DFT results

PET-OMat-S (machine-learned potential) gives N6TiZr5 [#123] an average volume per atom of 11.8 A^3/atom.